HSE06 run on ScPt2In, (110)-cut slab, about 9 Å thick, with Al for the outermost In finished: DOS within ~0.2 eV of E_F = 0.334 states/eV per atom